DFT results

We ran PBEsol on rescaled r2SCAN geometries on decohesion at a (111) layer of interstitial hydrogen atoms in cubic Al (Fm-3m) (3.63 H per nm² or 1 per 4 primitive cells of the plane, neutral cell, cut between atomic planes 2.30 Å apart) (remark: not checked against measurements) and found that its rigid ΔW_sep per H atom (doped minus pure crystal) is -0.45 eV, its ideal cleavage strength (rigid separation, estimated at the opening where the r2SCAN stress peaks) is 10.7 GPa and its estimated change in peak cohesive stress (σ_max − σ_max,pure)/σ_max,pure at the r2SCAN peak-traction opening is -12.0 %.
We ran r2SCAN (VASP) on interstitial helium at an intrinsic stacking fault on the (111) plane of cubic Si (Fd-3m) (charge 0) (remark: not checked against measurements) and found that its minimum segregation energy over the fault sites (E_seg < 0 when bound) is -0.343 eV.
We ran rev-vdW-DF2//r2SCAN+rVV10 on EtOH adsorbed on fluorinated bixbyite Y2O3(111), with 3.1 bridging F per nm² (coverage 0.52 per nm², intact) (remark: not checked against measurements) and found that its adsorption energy (negative if bound) is -1.17 eV.
We ran r²SCAN on an O atom (bonded to 4 In; to 3 In without the defect; 3.41 Å from the defect) at an O vacancy holding two H (charge +2; as one H on metal and a hydroxyl; the missing O was bonded to 3 In; nearest metals In at 2.1 Å, In at 2.1 Å, In at 2.3 Å, In at 3.4 Å and In at 3.6 Å) in amorphous In-Zn-O with In:Zn = 5:1 (remark: not checked against measurements; a learned potential made the glass; includes a lasting rearrangement of the glass; without the cell's charged background, about 0.2 eV higher per unit of positive charge; with the core hole its sign may differ) and found that its initial-state O 1s core-level shift (CLS) from the mean O binding energy in the defect-free film is 0.07 eV and its O 1s binding energy shift without final-state effects, relative to the same atom in the absence of the defect is 0.06 eV.
We ran RPBE//rev-vdW-DF2 on CH3CHC adsorbate on Ru/Si-terminated RuSi(110) in the CsCl structure (remark: the same calculation in rev-vdW-DF2 missed its lab check) and found that its formation energy with CH4(g) and H2(g) as reference states is 3.75 eV.
When complex of one oxygen vacancy and 2 hydrogen atoms near the a-HfO2/a-InGa3Zn2O8 interface (2.5 Å into the amorphous InGa3Zn2O8 from interface 1) is calculated with HISS (remark: one site in one model; not checked against measurements), the energy released on binding 2 free H atoms at constant charge +1 is 4.95 eV and the energy released on binding 2 free H atoms at constant charge 0 is 4.27 eV.
We ran transition-state theory on rev-vdW-DF2//r2SCAN+rVV10 on the reaction Mo(CO)6 → Mo(CO)5* + CO* at a full inhibitor layer of methanethiol (bound by MeSH → CH3S* + ½ H2; 7.8 per nm²), less one molecule per cell, on clean Mo(110) (1.54 nm² cell, gas at 10 Pa) (remark: not checked against measurements; from a constrained structure, not a true saddle; other bonds change too; the inhibitors move aside, over an unknown barrier; with estimated vibrations) and found that its decadic logarithm of the rate coefficient in s⁻¹ for reaction out of the adsorbed state at 250 °C is -7.0.
We ran optB88-vdW//rev-vdW-DF2 on Ru(PF3)5* dissociation into Ru(PF3)4* and PF3* on I-precovered Ru(0001) (2.5 I/nm²) (1.59 nm² cell) (remark: the same calculation in rev-vdW-DF2 missed its lab check on clean surfaces' barriers; the layer has a lower arrangement that the search missed; the search may have missed a lower arrangement of the layer; the saddle is mainly another motion than the bond's breaking; a reactant or product has no intact minimum; further bonds break past the saddle) and found that its energy barrier for the surface reaction from the adsorbed initial state is 0.50 eV and its ETS − E(gas-phase reactant) is -0.47 eV.
When the gas-phase reaction Nb(OtBu)5 + NH3 → Nb(NH2)(OtBu)4 + tBuOH is calculated with r2SCAN-D4//PBE0-D3(BJ) (remark: not checked against measurements; the saddle lies below the separated products; the barrier from the reactants' complex may be much higher), the HTS − ΣH(separated reactants) at 298 K, one step is 12.5 kJ/mol.
When a V_O–Cl complex near the a-Al2O3/bixbyite In2O3(001) interface (0.1 Å into the amorphous Al2O3 from interface 1) is calculated with r²SCAN (remark: one site in one model; a nearby site is lower; a lower state of another sort isn't counted; a lower structure may be missing; not checked against measurements), the passivation reaction energy with respect to Cl2 molecules, with the Fermi level at midgap of bixbyite In2O3 (negative = exothermic) is 0.10 eV and the passivation reaction energy (negative if exothermic) from HCl, releasing 1/2 H2 (Fermi level at mid-gap of bixbyite In2O3) is 1.07 eV.
When the gas-phase reaction SnH3(tBu) → SnH4 + Me2C=CH2 is calculated with transition-state theory on PBE0-D3(BJ) (remark: not checked against measurements), the log10 of the first-order rate coefficient at the high-pressure limit, in s⁻¹, at 200 °C is -23.1, the log10 of the first-order rate coefficient at the high-pressure limit, in s⁻¹, at 300 °C is -16.7 and the log10 of the first-order rate coefficient at the high-pressure limit, in s⁻¹, at 400 °C is -12.1.
When a lone Mn ad-atom on Ir(111) is calculated with transition-state theory on r2SCAN+rVV10 (remark: this method missed its lab check on barriers), the hopping rate per path in the easiest direction at 25 °C is 2.2e+09 s⁻¹, the hopping rate per path in the easiest direction at 100 °C is 9.1e+09 s⁻¹, the hopping rate per path in the easiest direction at 250 °C is 4.5e+10 s⁻¹ and the hopping rate per path in the easiest direction at 400 °C is 1.1e+11 s⁻¹.